Calculated properties

Compound & Symmetry & Case & Theory & Remark & Result \\
\hline
cubic gallium(III) arsenide & - & Ge at an interstitial site ($\mathrm{Ge_{i}}$), in the lowest-energy configuration along its migration path & PBEsol & the same calculation in r2SCAN missed its lab check & V$_{rel}$ (q = 0) 27.3 Å³ \\
tetragonal MoSi$_{2}$ (moly disilicide) & I4/mmm & Rh atom occupying a Si lattice site ($\mathrm{Rh_{Si}}$), chemical potentials bounded by the elemental phases or spontaneous vacancy formation, competing compounds not considered & r2SCAN & not checked against measurements; may not be converged with the cell's size & solution energy of Rh under Mo-rich conditions, relative to bulk Rh 2.00 eV; solution energy of Rh under Si-rich conditions, relative to bulk Rh 2.71 eV \\
clean (111) surface of aluminum & - & band of the umbrella of CH3 bonded to N (2 modes per cell) at the reacting site after the step SiMe3* → SiMe2* + Me* (earlier: SiMe3(NMe2) dissociates at its bond to NMe2), A$_{cell}$ = 1.1 nm² & PBEsol & not checked against measurements; the product may have lower forms & surface-normal component of the infrared intensity per cell 0.1 km/mol \\
unpassivated θ-TaN(0001), Ta-terminated & - & ordered monolayer of the phosphonic acid C6H7O3P (R-PO(OH)2 → RPO3H* + ½ H2, R = phenyl), coverage 3.84 molecules nm⁻², 2 per surface cell & rev-vdW-DF2 & not checked against measurements & work function of the unfunctionalized surface 5.28 eV \\
the reactant complex of the gas-phase ligand exchange NbH3Cp2 + AlH3 → NbH4Cp + AlH2Cp & - & singlet & ωB97X-D3(BJ) & - & d(Al–C) for the bond formed by the reaction 3.17 Å; Mayer bond order for the aluminum–carbon bond established in the course of the reaction 0.03 \\
wurtzite cadmium(II) sulfide & - & Rh atom occupying a Cd lattice site ($\mathrm{Rh_{Cd}}$) & r2SCAN+rVV10 & the spin is unsure & number of unpaired electrons per defect of charge +2 1; number of unpaired electrons per defect of charge +1 2; number of unpaired electrons per defect of charge 0 3; μ_Rh in the PAW sphere at defect charge state q = +2 0.56 μ_B; μ_Rh in the PAW sphere at defect charge state q = +1 1.21 μ_B; μ_Rh in the PAW sphere at defect charge state q = 0 1.92 μ_B \\
1T-hafnium disulphide & P$\bar{3}$m1 & Ti at an interstitial site ($\mathrm{Ti_{i}}$) & HSE06 & a lower state may be missing; a less sure level; less sure for a partly filled d or f shell; this method missed its lab check & (3+/2+) defect level above the top of the valence band 0.94 eV; (3+/2+) defect level below the bottom of the conduction band 0.92 eV \\
elemental silicon-I & - & pair made of Ni at an interstitial site and substitutional S ($\mathrm{Ni_{i}}$–$\mathrm{S_{Si}}$), most stable geometry for each charge state & r2SCAN & - & lowest eigenvalue of the elastic dipole tensor in charge state +2, with the Fermi level at the VBM (positive for lattice expansion) 1.7 eV; elastic dipole tensor, middle principal component, q = +2, E$_{F}$ at VBM, positive if the defect expands the lattice 3.8 eV; largest principal value of the elastic dipole tensor in charge state +2 with the Fermi level at the VBM (positive for lattice expansion) 7.4 eV \\
amorphous In-Ga-Zn oxide (In:Ga:Zn = 1:2:1) & - & In atom (neighbours O at 2.08, 2.20, 2.23 and 2.31 Å; nearest metal Ga at 2.91 Å; 1.47 Å from the defect) with the most spin in its sphere at an O vacancy with one H 3.8 Å away (charge 0; as H on metal; the missing O was bonded to 1 In and 2 Ga; the metals nearest to the vacant site are In at 1.5 Å, Ga at 1.8 Å, Zn at 2.3 Å, Ga at 2.8 Å and Zn at 3.7 Å) & HSE06 on r2SCAN geometries & a learned potential made the glass; this form is never the stable one in HSE06 & atomic s spin population ρ$_{s}$ in the PAW sphere 0.116 electrons; p contribution to the atom's net spin in its projector augmented-wave (PAW) sphere 0.076 electrons; on-site d spin population (PAW sphere) 0.008 electrons \\
4H-carborundum & - & pair made of the C vacancy and a P atom occupying a C lattice site ($\mathrm{V_{C}}$–$\mathrm{P_{C}}$), at the h site of C and the k site of C, spin moment 0 μB in charge state +1 and 1 μB in charge state 0 & DD-r2SCAN & one charge is never the lowest (negative U); such barriers missed their lab check, and real ones can be far lower & Marcus activation energy for electron capture by the defect in charge state +1 0.11 eV; classical hole trapping barrier from configuration-coordinate potential energy curves, defect charge 0 before capture 1.62 eV; Marcus hole-capture barrier, q = 0 1.19 eV \\
non-crystalline In-Zn oxide of metal composition In:Zn = 1:5 & - & O atom (bonded to 1 In and 2 Zn; 2.91 Å from the defect) at two interstitial H from a split H2 (charge 0; as one H on metal and a hydroxyl; the metals nearest to either H are Zn at 1.6 Å, Zn at 2.4 Å, Zn at 2.5 Å, In at 2.6 Å and In at 2.7 Å) & r2SCAN & not checked against measurements; a learned potential made the glass; includes a lasting rearrangement of the glass; with the core hole its sign may differ & initial-state O 1s core-level binding energy shift relative to the O average in the defect-free film -0.84 eV; defect-induced initial-state shift in the O 1s binding energy of the same atom -0.28 eV \\
amorphous SiO2 with 4.1 OH per nm² & - & C atom (in a molecule with no bond to the surface; bonded to 3 H and N; one of 4 alike) of intact adsorbed Zr(NEtMe)4, coverage 0.69 per nm² & HSE06 ΔSCF on r2SCAN+rVV10 geometries & not checked against measurements; one small patch, and a learned potential made the glass; the surface is metastable, as it has a lower form; at best metastable, as a reacted form is lower & carbon 1s core-level binding-energy shift relative to gas-phase TEMAZ C bonded to 3 H and N, averaged over 4 atoms 0.26 eV \\
MnCl2(10-14) & - & reaction Mn* + 2 Cl* + 2 THF(g) → Mn vacancy + MnCl2(THF)2(g) at a top Mn atom (originally bonded to 5 Cl), 1.58 nm² cell & ωB97M-V//r2SCAN+rVV10 & not checked against measurements & ΔE$_{rxn}$ per atom removed (overall reaction) 1.06 eV \\
gas-phase SiHCl$_{3}$ activation by Ru(CO)$_{3}$ through oxidative addition to yield RuH(SiCl$_{3}$)(CO)$_{3}$ & - & - & CCSD(T)//ωB97X-D3(BJ) & the same calculation in ωB97M-V missed its lab check on transition metals' reaction enthalpies & Δ$_{r}$H(298 K) -186.5 kJ/mol \\
non-crystalline In-Ga oxide of metal composition In:Ga = 1:5 & - & Ga atom (with a share of the trapped electrons; neighbours O at 1.85, 1.89 and 1.95 Å; nearest metal In at 2.53 Å; 4.82 Å from the defect) at interstitial H (charge -1; as a hydroxyl; nearest metals Ga at 2.2 Å, Ga at 2.4 Å, In at 2.7 Å, In at 3.0 Å and Ga at 3.2 Å) & LAK on r2SCAN geometries & such values missed their lab check; a learned potential made the glass; metals trap two of the electrons, and in HSE06 such forms are almost never as stable as charge +1; includes a lasting rearrangement of the glass; the sign means little, as η is near 1 & ⁷¹Ga quadrupole coupling constant (C_Q) 19.8 MHz; η (EFG) 0.96 \\
theta-aluminium oxide & - & pair made of a Si atom occupying an Al lattice site and a Hf atom occupying an Al lattice site ($\mathrm{Si_{Al}}$–$\mathrm{Hf_{Al}}$), charge -1, spin 1/2, on the Al site with 4 O at a mean 1.77 Å and the Al site with 6 O at a mean 1.93 Å, about Cs symmetry, nucleus: Al with 6 O at 1.82 to 2.03 Å, 4.59 Å from the atom with the most spin & HSE06 & the isotropic part lacks core polarization & ²⁷Al Fermi contact coupling A$_{iso}$ 42.1 MHz; ²⁷Al anisotropic hyperfine constant b (A∥ = a + 2b) 1.93 MHz \\
reaction TiCl* → Ti* + Cl* on Al-terminated Al$_{3}$Ti(110) precovered with 5.7 Al(CH$_{3}$) per nm² & - & lateral cell area: 1.4 nm² & harmonic transition-state theory on optB88-vdW//rev-vdW-DF2 & the same calculation in rev-vdW-DF2 missed its lab check on clean surfaces' barriers; the layer rearranges into a lower form than its reference; an adsorbed state may be short-lived; the layer has a lower arrangement that the search missed; the search may have missed a lower arrangement of the layer; no saddle, and the path may rise further & log10 k$_{b}$ (s⁻¹ per site, unit coverages) at 300 °C 7.0 \\
TaSi2 & P6222 & interstitial B & RPBE & not checked against measurements & relative formation energy of B (most stable site = 0) under extreme Si-rich conditions, at which a native defect forms at no energy cost 0.58 eV \\
Si3N4 on the polar faces of GaN & - & N atom (bonded to 3 Si at 1.68 to 1.81 Å; 2.8 Å from the defect's centre; 5.1 Å into the amorphous Si3N4 from the interface at the Ga face (0001) of GaN) at an N dangling bond (backed by two Si) (charge -1; 3.2 Å into the amorphous Si3N4 from the interface at the Ga face (0001) of GaN) in a stack & PBEsol ΔSCF on HSE06 geometries & atoms' shifts narrowly missed their lab check; one small model of the interface; the defect has rebonded away from its first site & ΔE$_{B}$(N 1s) relative to the same atom in the defect-free system -0.28 eV; N 1s initial-state shift referenced to the same atom without the defect -0.32 eV; ΔE$_{B}$^final(N 1s), screening term only, vs. the same atom without the defect 0.04 eV \\
adsorbate-free β-Ga$_{2}$O$_{3}$(010) & - & C atom (in C2H6N; bonded to 3 H and N; one of 2 alike) of the adsorbed product of the step Hf(NMe2)4 → Hf(NMe2)3* + NMe2*, surface concentration Γ = 0.73 nm⁻² & r2SCAN+rVV10 & the surface is metastable, as it has a lower form; the product may have lower forms & shortest C-H bond distance 1.09 Å; length of the longest carbon–hydrogen bond 1.10 Å; C–N bond length 1.48 Å; perpendicular height above the outermost heavy atom of the adsorbate-free substrate 2.2 Å \\
P vacancy (V_P) near the heterojunction of pseudomorphic In$_{0.5}$Ga$_{0.5}$P with GaAs(001) & - & 0.7 angstroms inside the In$_{0.5}$Ga$_{0.5}$P from interface 1, at a site with 3 Ga and 1 In bonds & TASK & one site in one model; includes a wider rearrangement of the stack; not converged with the cell's size; the same calculation in HSE06 missed its lab check & (-1/-3) charge transition level above the VBM of GaAs 1.23 eV \\
amorphous In$_{2}$O$_{3}$ & - & O atom (bonded to 4 In; 2.66 Å from the defect) at an O vacancy holding one H (charge -1; as H on metal; the missing O was bonded to 3 In; nearest metals In at 1.7 Å, In at 1.9 Å, In at 2.2 Å, In at 3.3 Å and In at 3.7 Å) & r2SCAN & such values missed their lab check; a learned potential made the glass; the structure isn't a minimum in HSE06; it may ionize in a larger cell; metals trap two of the electrons, and in HSE06 such forms are almost never as stable as charge +1 & ¹⁷O QCC (C_Q) 1.76 MHz; η (EFG) 0.66 \\
diamond-cubic Ge & Fd-3m & As on Ge's site next to N on Ge's site, at the measured lattice, charge 0, C3v symmetry & r2SCAN & - & average distance between the defect N and its 3 neighbouring Ge atoms in a supercell of 64 lattice sites sampled at a single k-point 1.947 Å; total spin magnetic moment 0 μ_B \\
exchange reaction Rh(CH$_{2}$CHCH$_{2}$)$_{3}$(g) + TiCl$_{4}$(g) → Rh(CH$_{2}$CHCH$_{2}$)$_{2}$Cl(g) + Ti(CH$_{2}$CHCH$_{2}$)Cl$_{3}$(g) & - & - & transition-state theory with Eckart tunneling on PW6B95-D3(BJ)//ωB97X-D3(BJ) & not checked against measurements; part of the path wasn't followed, so the barrier may be higher; a lower saddle may exist & base-10 logarithm of the limiting high-pressure rate constant k$_{∞}$ in cm³ molecule⁻¹ s⁻¹ at 100 °C -23.1; base-10 logarithm of the limiting high-pressure rate constant k$_{∞}$ in cm³ molecule⁻¹ s⁻¹ at 200 °C -21.6; base-10 logarithm of the limiting high-pressure rate constant k$_{∞}$ in cm³ molecule⁻¹ s⁻¹ at 300 °C -20.6; base-10 logarithm of the limiting high-pressure rate constant k$_{∞}$ in cm³ molecule⁻¹ s⁻¹ at 400 °C -19.9 \\